Relaxed structures from a DFT study of a Ge vacancy near the interface of SiO2 on Si0.5Ge0.5(001) strained to Si

They can include metastable forms and reference structures, such as a clean host or a free molecule. Learned potentials proposed many of the starting structures, and made any amorphous part.

A periodic cell (Ge43H6O69Si89, charge -2), relaxed in r2SCAN:
207
Lattice="10.8886 0 0 0 10.8886 0 0.5626 0.159 30.5215" pbc="T T T"
O 8.44 2.663 0.263
Si 1.08 7.747 0.522
Si 3.74 9.244 0.547
Si 4.392 4.212 0.714
Si 9.485 8.829 0.7
Si 1.382 1.128 0.778
Si 7.383 1.483 0.766
Si 7.593 7.287 0.763
Si 9.471 3.833 0.853
O 1.693 6.417 1.303
Ge 5.627 8.232 1.834
Si 8.501 10.685 2.038
Ge 0.2 2.669 2.123
Ge 5.767 2.761 2.067
Si 2.802 5.449 2.056
Si 8.405 5.517 2.1
Si 2.746 10.685 2.126
Ge 9.965 7.074 3.224
Ge 4.194 1.321 3.32
Si 1.361 9.19 3.308
Ge 4.298 6.803 3.35
Si 6.959 9.532 3.395
Ge 9.718 1.243 3.501
Si 1.561 4.055 3.487
Si 7.082 4.134 3.477
Si 8.371 8.149 4.716
Si 2.929 2.705 4.813
Si 8.397 2.729 4.829
Ge 5.619 5.407 4.837
Ge 0.155 5.489 4.78
Si 2.913 8.187 4.751
Ge 0.23 10.691 4.815
Ge 5.592 10.873 4.799
Ge 1.572 1.288 6.185
Ge 7.018 1.358 6.205
Si 4.237 4.057 6.229
Si 9.724 4.085 6.209
Ge 1.633 6.776 6.199
Ge 7.048 6.815 6.196
Si 4.225 9.498 6.196
Si 9.639 9.474 6.215
Ge 0.208 2.718 7.603
Ge 5.645 2.745 7.627
Si 2.909 5.389 7.641
Si 8.349 5.386 7.601
Ge 0.194 8.157 7.589
Ge 5.636 8.192 7.61
Si 2.898 10.824 7.612
Si 8.335 10.838 7.619
Ge 4.228 1.343 8.995
Ge 9.673 1.345 9.029
Si 1.585 4.041 9.033
Si 7.028 4.077 9.04
Ge 4.248 6.795 9.039
Ge 9.7 6.759 9.001
Si 1.551 9.501 9.02
Si 6.996 9.526 9.039
Si 2.93 2.723 10.434
Ge 11.071 5.361 10.427
Si 2.889 8.188 10.435
Si 8.347 8.151 10.38
Ge 11.062 10.829 10.444
Ge 5.591 10.871 10.431
Si 8.346 2.738 10.454
Ge 5.64 5.401 10.453
Ge 1.596 1.336 11.837
Ge 1.573 6.758 11.83
Si 9.636 9.47 11.799
Si 4.201 9.557 11.841
Ge 6.952 1.385 11.86
Si 4.256 4.06 11.854
Si 9.698 4.056 11.868
Ge 7.044 6.798 11.852
Ge 11.104 2.713 13.248
Si 2.941 5.396 13.246
Ge 10.99 8.102 13.198
Ge 5.618 8.23 13.186
Si 8.258 10.789 13.164
Si 8.373 5.401 13.278
Si 2.894 10.87 13.313
Ge 5.595 2.781 13.359
Ge 9.639 1.237 14.497
Si 1.619 4.062 14.647
Ge 4.292 6.842 14.615
Si 1.481 9.432 14.551
Si 7.048 4.136 14.735
Si 6.943 9.526 14.661
Ge 4.199 1.387 14.811
Ge 9.666 6.77 14.756
Si 10.955 10.704 15.862
Si 8.4 2.645 15.961
Si 2.82 8.153 15.964
Ge 11.154 5.373 16.088
Ge 5.837 5.698 16.115
Si 8.278 8.217 16.085
Si 3.046 2.982 16.213
Ge 5.647 10.88 16.167
O 1.094 0.85 16.614
Si 10.103 3.595 17.245
Si 4.253 4.59 17.35
Si 3.998 9.6 17.34
Si 7.342 1.155 17.419
Si 1.849 6.567 17.397
Si 9.453 9.734 17.363
Si 0.828 1.991 17.731
O 2.323 2.64 17.71
Ge 6.946 7.174 17.786
O 3.09 5.622 17.917
O 8.437 10.918 17.924
H 3.089 10.551 18.04
O 5.036 3.961 18.639
H 9.671 3.989 18.599
O 6.838 1.998 18.732
O 1.128 7.183 18.73
O 10.02 8.948 18.698
Si 5.331 8.55 18.885
O 0.377 1.222 19.086
Si 6.343 3.393 19.389
O 7.565 4.468 19.444
O 9.607 6.405 19.488
Si 10.654 7.655 19.451
Si 8.019 6.028 19.665
O 5.929 9.841 19.74
O 4.706 7.543 20.035
Si 10.941 1.231 20.662
O 5.865 3.096 20.891
O 11.053 8.127 20.95
O 9.341 1.17 20.989
O 0.677 2.588 21.25
Si 5.63 10.407 21.232
O 4.642 0.793 21.3
O 7.745 6.336 21.254
O 0.702 10.763 21.286
O 3.269 2.986 21.527
Si 4.531 7.674 21.644
Si 4.725 2.35 21.751
O 7.032 10.898 21.844
Si 10.92 9.422 21.91
O 1.583 4.962 21.961
O 3.013 7.274 22.028
Si 8.59 0.253 22.111
Si 1.801 3.345 22.121
O 4.917 9.2 22.06
O 9.335 9.703 22.128
O 5.493 6.663 22.442
Si 6.996 6.133 22.685
Si 2.321 6.079 22.875
O 6.973 4.58 23.162
O 5.22 2.536 23.282
O 0.735 9.144 23.327
O 8.739 0.975 23.537
O 1.586 2.813 23.627
O 3.471 5.26 23.663
O 7.648 7.028 23.866
O 1.329 6.694 23.981
Si 6.201 3.517 24.128
H 1.992 3.255 24.383
Si 0.616 8.046 24.509
O 9.974 7.69 24.782
O 7.226 2.583 24.949
Si 8.115 1.229 25.004
O 5.321 4.354 25.196
Si 3.912 5.138 25.211
Si 8.51 7.226 25.229
O 7.208 10.829 25.425
O 4.06 6.608 25.844
O 1.285 8.614 25.843
O 2.717 4.263 25.876
O 9.372 1.471 25.983
O 8.568 5.792 25.99
O 7.927 8.398 26.193
O 5.418 8.876 26.187
H 2.803 10.586 26.247
Si 6.857 9.602 26.444
O 0.713 2.815 26.77
Si 4.539 7.719 26.93
Si 2.123 9.48 26.932
Si 10.118 2.267 27.181
Si 1.997 3.692 27.222
O 9.231 3.597 27.479
Si 8.878 5.184 27.473
O 3.239 8.457 27.551
O 3.067 2.721 27.934
O 6.843 10.245 27.926
O 5.202 4.262 27.951
O 5.406 6.929 28.046
O 1.139 10.087 28.049
O 1.628 4.958 28.144
O 10.12 6.046 28.052
O 5.364 1.559 28.293
O 7.541 5.374 28.343
O 10.277 1.182 28.37
Si 4.535 2.915 28.593
Si 5.971 5.526 28.649
Si 6.101 0.298 29.039
Si 11.384 5.725 29.039
Si 10.996 10.79 29.096
O 1.115 7.081 29.641
O 9.965 9.675 29.656
O 4.998 10.305 29.816
H 7.873 7.17 29.856
O 7.245 0.939 29.977
O 10.841 4.644 30.102
O 4.416 3.231 30.167
O 5.709 5.475 30.243
H 2.701 2.018 30.294
O 0.875 0.414 30.404

A periodic cell (Ge43H6O69Si89, charge -2), relaxed in r2SCAN:
207
Lattice="10.8886 0 0 0 10.8886 0 0.5626 0.159 30.5215" pbc="T T T"
O 2.609 8.345 0.143
O 8.416 2.631 0.285
Si 4.287 4.305 0.702
Si 1.209 7.584 0.718
Si 9.559 8.803 0.709
Si 3.842 9.338 0.652
Si 1.381 1.128 0.786
Si 7.355 1.465 0.778
Si 7.633 7.284 0.765
Si 9.47 3.774 0.874
Si 2.618 5.612 1.922
Ge 5.656 8.196 1.854
Ge 5.701 2.791 2.029
Si 8.49 10.665 2.047
Si 8.407 5.489 2.086
Ge 0.187 2.637 2.157
Si 2.743 10.726 2.174
Ge 9.944 7.028 3.247
Ge 4.193 1.361 3.339
Ge 4.235 6.779 3.306
Si 1.362 9.137 3.263
Si 1.542 4.119 3.428
Si 6.949 9.511 3.409
Ge 9.699 1.212 3.517
Si 7.055 4.115 3.45
Si 8.342 8.109 4.729
Si 2.902 8.173 4.748
Si 2.89 2.743 4.787
Si 8.37 2.71 4.823
Ge 5.575 5.388 4.801
Ge 0.12 5.457 4.798
Ge 0.207 10.633 4.796
Ge 5.577 10.87 4.798
Ge 1.545 1.276 6.145
Ge 6.999 1.346 6.209
Si 4.213 4.052 6.224
Si 9.693 4.056 6.215
Ge 1.61 6.761 6.192
Ge 6.997 6.788 6.188
Si 9.615 9.44 6.215
Si 4.204 9.493 6.19
Ge 0.182 2.686 7.595
Ge 5.62 2.734 7.622
Si 2.888 5.381 7.639
Si 8.315 5.369 7.593
Ge 0.175 8.137 7.592
Ge 5.606 8.177 7.606
Si 2.87 10.825 7.595
Si 8.319 10.821 7.616
Ge 4.203 1.332 8.989
Ge 9.652 1.325 9.031
Si 1.561 4.02 9.021
Si 7.003 4.063 9.039
Ge 9.673 6.74 8.995
Ge 4.221 6.786 9.041
Si 1.529 9.496 9.011
Si 6.974 9.509 9.031
Si 2.908 2.711 10.429
Ge 11.048 5.342 10.418
Si 8.327 8.137 10.375
Si 2.866 8.183 10.432
Ge 11.043 10.814 10.445
Ge 5.57 10.857 10.422
Si 8.325 2.724 10.452
Ge 5.618 5.39 10.451
Ge 1.577 1.324 11.836
Ge 1.55 6.745 11.82
Ge 7.024 6.787 11.85
Si 4.182 9.547 11.838
Si 9.617 9.455 11.797
Ge 6.93 1.371 11.855
Si 4.235 4.048 11.85
Si 9.678 4.042 11.865
Ge 11.086 2.702 13.246
Si 2.922 5.388 13.24
Ge 10.974 8.088 13.194
Ge 5.6 8.221 13.183
Si 8.238 10.776 13.16
Si 8.356 5.39 13.274
Si 2.878 10.861 13.312
Ge 5.576 2.768 13.356
Ge 9.62 1.225 14.491
Si 1.467 9.419 14.548
Si 1.602 4.054 14.643
Ge 4.276 6.832 14.612
Si 7.03 4.125 14.73
Si 6.924 9.516 14.661
Ge 4.182 1.376 14.812
Ge 9.65 6.759 14.752
Si 10.941 10.695 15.855
Si 8.383 2.635 15.955
Si 2.809 8.145 15.966
Ge 11.139 5.365 16.085
Ge 5.824 5.69 16.113
Si 8.266 8.209 16.08
Si 3.031 2.975 16.209
Ge 5.63 10.87 16.171
O 1.081 0.845 16.601
Si 10.086 3.587 17.237
Si 4.241 4.582 17.349
Si 7.328 1.149 17.419
Si 1.837 6.557 17.395
Si 3.987 9.585 17.351
Si 9.44 9.727 17.358
Si 0.811 1.985 17.719
O 2.306 2.633 17.706
Ge 6.941 7.165 17.785
O 3.077 5.612 17.916
O 8.425 10.91 17.92
H 3.075 10.536 18.049
O 5.027 3.953 18.636
H 9.654 3.978 18.593
O 6.831 1.995 18.733
O 1.118 7.176 18.727
O 10.008 8.94 18.692
Si 5.337 8.543 18.893
O 0.354 1.214 19.071
Si 6.336 3.39 19.388
O 7.556 4.466 19.448
Si 10.645 7.651 19.448
O 9.599 6.4 19.493
Si 8.012 6.024 19.674
O 5.938 9.838 19.743
O 4.739 7.531 20.054
Si 10.934 1.235 20.649
O 5.858 3.098 20.891
O 11.048 8.132 20.942
O 9.338 1.178 20.994
O 0.676 2.597 21.219
Si 5.638 10.409 21.233
O 4.643 0.791 21.291
O 7.747 6.328 21.268
O 0.7 10.77 21.273
O 3.264 2.98 21.529
Si 4.721 2.345 21.749
Si 4.553 7.675 21.66
O 1.587 4.969 21.938
Si 10.922 9.428 21.9
O 7.035 10.907 21.851
O 3.03 7.274 22.026
Si 8.593 0.261 22.119
Si 1.792 3.351 22.104
O 4.925 9.206 22.066
O 9.339 9.71 22.132
O 5.514 6.682 22.483
Si 7.011 6.125 22.707
Si 2.326 6.078 22.861
O 6.97 4.566 23.163
O 5.215 2.524 23.281
O 0.752 9.151 23.309
O 8.751 0.98 23.547
O 1.553 2.826 23.608
O 3.469 5.249 23.648
O 7.687 6.984 23.901
O 1.329 6.695 23.963
Si 6.195 3.506 24.128
H 1.963 3.258 24.367
Si 0.639 8.058 24.495
O 9.997 7.722 24.793
Si 8.117 1.23 25.012
O 7.219 2.576 24.953
O 5.313 4.343 25.192
Si 3.905 5.128 25.197
Si 8.55 7.227 25.259
O 7.214 10.823 25.417
O 4.054 6.596 25.831
O 1.333 8.627 25.813
O 2.708 4.255 25.858
O 9.356 1.479 26.011
O 8.658 5.819 26.059
O 7.944 8.401 26.205
O 5.432 8.858 26.15
H 2.843 10.6 26.249
Si 6.859 9.595 26.431
O 0.726 2.779 26.76
Si 4.553 7.707 26.908
Si 2.159 9.487 26.917
Si 10.13 2.259 27.203
Si 2.004 3.667 27.204
O 9.281 3.609 27.521
Si 8.929 5.198 27.545
O 3.265 8.455 27.534
O 3.091 2.703 27.901
O 6.816 10.243 27.911
O 5.238 4.252 27.956
O 5.439 6.921 28.011
O 1.157 10.08 28.024
O 1.636 4.922 28.139
O 10.153 6.049 28.19
O 10.295 1.164 28.385
O 5.359 1.564 28.365
O 7.566 5.37 28.38
Si 4.53 2.931 28.606
Si 5.989 5.529 28.651
Si 6.113 0.286 29.05
Si 0.545 5.634 29.125
Si 11.028 10.767 29.093
O 10.017 9.635 29.656
O 5.034 10.273 29.847
O 1.245 6.871 29.866
H 7.877 7.206 29.857
O 7.28 0.895 29.973
O 10.887 4.484 30.106
O 4.334 3.311 30.158
O 5.689 5.512 30.24
H 2.697 2.032 30.31
O 0.918 0.38 30.398

A periodic cell (Ge43H6O69Si89, charge -1, net moment 1 μB), relaxed in r2SCAN:
207
Lattice="10.8886 0 0 0 10.8886 0 0.5626 0.159 30.5215" pbc="T T T"
O 2.631 8.313 0.14
O 8.413 2.675 0.294
Si 1.26 7.461 0.587
Si 4.299 4.3 0.684
Si 9.542 8.862 0.664
Si 3.855 9.315 0.669
Si 1.396 1.078 0.798
Si 7.36 1.489 0.763
Si 7.668 7.293 0.761
Si 9.513 3.785 0.855
Si 2.651 5.603 1.916
Ge 5.687 8.2 1.859
Ge 5.702 2.792 2.028
Si 8.504 10.701 2.044
Ge 0.223 2.636 2.141
Si 8.505 5.537 2.092
Si 2.69 10.643 2.208
Ge 4.174 1.337 3.345
Ge 4.241 6.798 3.309
Si 1.559 4.126 3.425
Si 7.088 4.146 3.441
Ge 10.004 7.075 3.392
Si 6.969 9.537 3.408
Ge 9.716 1.242 3.519
Si 1.298 9.146 3.459
Si 8.377 2.73 4.826
Si 2.909 2.757 4.793
Ge 5.597 5.407 4.801
Si 2.911 8.139 4.813
Si 8.355 8.181 4.782
Ge 5.586 10.879 4.807
Ge 0.175 5.445 4.856
Ge 0.186 10.712 4.895
Ge 1.573 1.329 6.193
Ge 7.009 1.36 6.217
Si 4.238 4.065 6.23
Si 9.693 4.065 6.237
Ge 7.012 6.805 6.198
Si 4.214 9.509 6.21
Ge 1.634 6.75 6.267
Si 9.619 9.48 6.288
Ge 0.189 2.716 7.632
Ge 5.635 2.747 7.635
Si 8.327 5.391 7.611
Ge 0.188 8.15 7.63
Ge 5.619 8.193 7.623
Si 2.886 10.842 7.619
Si 2.923 5.372 7.681
Si 8.313 10.854 7.661
Ge 4.219 1.349 9.009
Ge 9.681 6.753 9.022
Si 1.545 9.514 9.037
Ge 9.663 1.347 9.062
Si 1.575 4.034 9.057
Si 7.015 4.08 9.054
Ge 4.246 6.798 9.065
Si 6.975 9.526 9.059
Ge 11.061 5.36 10.444
Si 8.333 8.151 10.396
Ge 5.576 10.874 10.448
Si 2.92 2.719 10.454
Si 8.335 2.747 10.474
Ge 5.638 5.404 10.475
Si 2.883 8.196 10.45
Ge 11.056 10.832 10.467
Ge 1.564 6.763 11.839
Si 9.626 9.471 11.812
Ge 1.59 1.337 11.86
Ge 6.94 1.39 11.872
Si 4.248 4.061 11.868
Si 9.69 4.058 11.888
Ge 7.038 6.801 11.873
Si 4.192 9.56 11.86
Ge 10.983 8.104 13.207
Ge 5.611 8.234 13.201
Si 8.246 10.793 13.173
Ge 11.097 2.715 13.265
Si 2.933 5.401 13.255
Si 8.369 5.405 13.295
Si 2.888 10.872 13.332
Ge 5.586 2.784 13.373
Ge 9.627 1.238 14.504
Ge 4.288 6.843 14.626
Si 1.475 9.431 14.561
Si 1.614 4.067 14.658
Si 7.041 4.139 14.747
Si 6.936 9.531 14.673
Ge 4.194 1.39 14.827
Ge 9.663 6.773 14.768
Si 10.951 10.71 15.866
Si 8.395 2.648 15.968
Si 2.817 8.155 15.972
Ge 11.15 5.378 16.099
Ge 5.834 5.703 16.125
Si 8.28 8.227 16.09
Si 3.042 2.986 16.225
Ge 5.64 10.882 16.181
O 1.096 0.871 16.588
Si 10.097 3.6 17.251
Si 7.338 1.16 17.429
Si 4.252 4.594 17.363
Si 1.848 6.57 17.406
Si 3.991 9.599 17.353
Si 9.455 9.744 17.374
Si 0.821 1.993 17.724
O 2.317 2.643 17.718
Ge 6.952 7.182 17.788
O 3.088 5.625 17.924
O 8.432 10.922 17.929
H 3.077 10.552 18.045
O 5.038 3.967 18.647
H 9.665 3.99 18.605
O 6.84 2.009 18.737
O 1.13 7.193 18.733
O 10.019 8.954 18.704
Si 5.338 8.556 18.893
O 0.352 1.2 19.058
Si 6.348 3.403 19.396
O 7.567 4.481 19.448
O 9.611 6.412 19.491
Si 10.657 7.663 19.457
Si 8.024 6.038 19.672
O 5.93 9.855 19.737
O 4.739 7.54 20.047
Si 10.937 1.239 20.64
O 5.875 3.106 20.898
O 9.343 1.186 20.992
O 11.06 8.137 20.952
O 0.684 2.61 21.183
Si 5.634 10.421 21.23
O 4.644 0.805 21.299
O 7.749 6.355 21.258
O 0.707 10.78 21.274
O 3.273 3.003 21.506
Si 4.724 2.362 21.746
Si 4.55 7.684 21.654
O 7.036 10.911 21.84
O 1.585 4.98 21.922
Si 10.928 9.439 21.902
O 3.026 7.287 22.019
Si 8.593 0.263 22.109
Si 1.796 3.361 22.075
O 4.924 9.214 22.06
O 9.343 9.715 22.125
O 5.51 6.686 22.473
Si 7.012 6.144 22.694
Si 2.32 6.088 22.847
O 6.99 4.584 23.152
O 5.209 2.554 23.282
O 0.752 9.165 23.316
O 8.735 0.973 23.544
O 1.553 2.823 23.575
O 3.468 5.262 23.635
O 7.678 7.016 23.886
O 1.323 6.7 23.954
Si 6.207 3.529 24.114
H 1.997 3.232 24.326
Si 0.637 8.062 24.49
O 9.996 7.731 24.799
O 7.218 2.588 24.946
Si 8.092 1.227 24.999
O 5.34 4.385 25.18
Si 3.91 5.126 25.176
Si 8.54 7.247 25.242
O 7.175 10.834 25.423
O 2.743 4.193 25.816
O 1.333 8.621 25.816
O 4.013 6.582 25.851
O 9.329 1.45 26.008
O 8.631 5.828 26.032
O 5.42 8.841 26.141
O 7.937 8.415 26.203
H 2.853 10.599 26.223
Si 6.838 9.595 26.426
O 0.727 2.73 26.692
Si 4.538 7.7 26.903
Si 2.166 9.492 26.898
Si 2.002 3.617 27.139
Si 10.127 2.252 27.159
O 9.298 3.614 27.479
Si 8.909 5.193 27.502
O 3.265 8.468 27.541
O 3.065 2.677 27.903
O 5.21 4.247 27.949
O 6.779 10.23 27.919
O 1.598 4.885 28.041
O 5.426 6.917 28.012
O 1.173 10.104 28.011
O 10.124 6.047 28.167
O 10.297 1.19 28.374
O 5.346 1.567 28.386
O 7.553 5.347 28.354
Si 4.502 2.929 28.6
Si 5.979 5.519 28.629
Si 0.537 5.598 29.037
Si 6.107 0.291 29.058
Si 11.037 10.794 29.059
O 10.019 9.658 29.619
O 1.292 6.837 29.734
H 7.924 7.16 29.863
O 5.033 10.304 29.899
O 7.291 0.904 29.966
O 4.295 3.331 30.15
O 10.917 4.484 30.079
O 5.708 5.501 30.23
O 0.904 0.397 30.386
H 2.827 1.899 30.36

A periodic cell (Ge43H6O69Si89, charge -1, net moment 1 μB), relaxed in r2SCAN:
207
Lattice="10.8886 0 0 0 10.8886 0 0.5626 0.159 30.5215" pbc="T T T"
O 2.882 8.17 0.145
O 8.398 2.688 0.295
Si 3.979 9.322 0.641
Si 1.337 1.117 0.71
Si 4.348 4.225 0.685
Si 9.082 9.056 0.658
Si 7.275 1.575 0.766
Si 7.498 7.283 0.759
Si 9.479 3.786 0.905
Si 1.681 7.322 0.908
Si 2.759 5.429 1.987
Ge 5.639 8.173 1.951
Si 2.767 10.73 2.046
Ge 5.687 2.801 2.062
Si 8.411 5.524 2.072
Si 8.272 10.776 2.071
Ge 0.163 2.578 2.156
Si 1.402 9.012 3.037
Ge 9.942 7.006 3.247
Ge 4.184 1.314 3.33
Si 1.518 4.035 3.447
Ge 4.286 6.684 3.357
Ge 9.675 1.16 3.501
Si 7.087 4.101 3.455
Si 6.911 9.49 3.48
Si 2.86 8.069 4.68
Si 8.342 8.079 4.737
Ge 0.178 10.493 4.672
Si 2.879 2.675 4.788
Si 8.368 2.66 4.822
Ge 5.614 5.318 4.846
Ge 0.091 5.397 4.789
Ge 5.529 10.836 4.831
Ge 1.522 1.167 6.077
Ge 6.98 1.313 6.209
Si 4.207 3.988 6.226
Si 9.682 3.997 6.217
Ge 1.577 6.706 6.176
Ge 7.006 6.75 6.199
Si 4.137 9.432 6.155
Si 9.625 9.386 6.207
Ge 0.171 2.599 7.56
Ge 5.609 2.688 7.635
Si 2.878 5.335 7.618
Si 8.317 5.323 7.598
Ge 0.168 8.088 7.594
Ge 5.57 8.131 7.577
Si 2.836 10.763 7.579
Si 8.316 10.783 7.592
Ge 4.182 1.275 8.972
Ge 9.64 1.276 9.025
Si 1.55 3.958 8.986
Si 6.994 4.025 9.04
Ge 4.206 6.739 9.029
Ge 9.667 6.693 8.998
Si 1.513 9.45 9.015
Si 6.956 9.467 8.997
Si 2.897 2.667 10.412
Si 8.319 2.686 10.445
Ge 11.047 5.288 10.401
Ge 5.609 5.356 10.446
Si 2.86 8.142 10.425
Si 8.308 8.098 10.358
Ge 5.562 10.813 10.405
Ge 11.03 10.774 10.444
Ge 1.565 1.291 11.828
Ge 6.917 1.335 11.841
Si 4.223 4.009 11.837
Ge 1.543 6.703 11.807
Ge 7.011 6.757 11.844
Si 9.598 9.418 11.787
Si 4.176 9.508 11.83
Si 9.67 4.005 11.858
Ge 11.08 2.673 13.241
Si 2.918 5.357 13.231
Ge 10.967 8.056 13.18
Ge 5.593 8.192 13.183
Si 8.224 10.744 13.151
Ge 5.567 2.738 13.344
Si 8.349 5.363 13.263
Si 2.873 10.83 13.301
Ge 9.606 1.197 14.479
Si 1.461 9.391 14.539
Si 1.595 4.032 14.634
Ge 4.269 6.803 14.611
Si 7.018 4.103 14.72
Ge 9.642 6.737 14.741
Si 6.913 9.493 14.66
Ge 4.175 1.349 14.804
Si 10.935 10.676 15.844
Si 8.374 2.614 15.939
Si 2.809 8.125 15.965
Ge 11.137 5.353 16.073
Ge 5.823 5.673 16.116
Si 8.263 8.19 16.072
Si 3.031 2.959 16.197
Ge 5.623 10.851 16.172
O 1.07 0.835 16.581
Si 10.074 3.579 17.214
Si 9.436 9.714 17.349
Si 7.323 1.139 17.417
Si 4.239 4.563 17.351
Si 1.832 6.54 17.396
Si 3.984 9.566 17.36
Si 0.801 1.98 17.696
O 2.3 2.62 17.687
Ge 6.945 7.157 17.787
O 3.071 5.591 17.912
O 8.419 10.896 17.907
H 3.061 10.52 18.038
O 5.026 3.936 18.637
H 9.636 3.97 18.568
O 6.837 1.991 18.73
O 1.114 7.162 18.725
O 10.005 8.928 18.678
Si 5.354 8.55 18.91
O 11.224 1.231 19.053
Si 6.339 3.384 19.393
Si 10.645 7.649 19.449
O 7.556 4.465 19.45
O 9.601 6.396 19.505
Si 8.015 6.019 19.686
O 5.954 9.852 19.749
O 4.788 7.531 20.08
Si 10.94 1.261 20.636
O 5.869 3.1 20.899
O 11.044 8.153 20.936
O 9.35 1.209 21
O 0.693 2.618 21.204
Si 5.664 10.427 21.242
O 0.717 10.794 21.239
O 4.659 0.801 21.302
O 7.749 6.325 21.28
O 3.274 2.991 21.535
Si 4.587 7.694 21.684
Si 4.729 2.354 21.76
O 1.608 4.995 21.914
Si 10.945 9.461 21.885
O 7.059 10.929 21.866
O 3.057 7.299 22.028
Si 8.616 0.301 22.139
Si 1.801 3.377 22.093
O 4.957 9.225 22.08
O 9.372 9.756 22.164
O 5.543 6.716 22.535
Si 7.032 6.128 22.73
Si 2.332 6.104 22.844
O 6.966 4.569 23.176
O 5.21 2.537 23.297
O 0.816 9.192 23.274
O 8.774 1.046 23.559
O 1.544 2.874 23.606
O 3.465 5.276 23.65
O 1.319 6.719 23.935
O 7.742 6.947 23.936
Si 6.181 3.525 24.145
H 1.935 3.328 24.359
Si 0.675 8.106 24.459
O 10.021 7.836 24.767
Si 8.151 1.295 25.027
O 7.203 2.606 24.986
O 5.297 4.374 25.205
Si 3.921 5.215 25.193
Si 8.616 7.265 25.267
O 7.288 10.858 25.432
O 4.127 6.7 25.778
O 1.391 8.656 25.775
O 2.704 4.44 25.929
O 9.382 1.609 26.03
O 8.835 5.904 26.128
O 7.961 8.413 26.211
O 5.46 8.94 26.235
Si 6.919 9.636 26.442
H 2.791 10.678 26.368
O 0.731 2.971 26.808
Si 4.567 7.761 26.925
Si 2.133 9.499 26.941
Si 10.159 2.376 27.228
Si 2.021 3.832 27.267
O 9.307 3.701 27.63
Si 8.999 5.299 27.631
O 3.257 8.48 27.552
O 3.091 2.809 27.904
O 6.939 10.296 27.919
O 5.321 4.224 27.973
O 5.392 6.917 28.039
O 1.052 9.986 28.04
O 5.298 1.511 28.302
O 1.704 5.071 28.269
O 10.377 1.253 28.38
O 7.588 5.485 28.378
O 10.187 6.137 28.384
Si 4.552 2.92 28.581
Si 6.006 5.542 28.651
Si 6.154 0.313 29.01
Si 10.97 10.784 29.07
Si 0.596 5.709 29.29
O 9.809 9.776 29.6
O 5.164 10.219 29.829
O 7.251 1.04 29.93
H 7.718 7.228 29.861
H 2.536 2.069 30.183
O 4.385 3.228 30.158
O 10.974 4.478 30.188
O 5.71 5.473 30.247
O 1.236 6.915 30.193
O 0.881 0.273 30.415
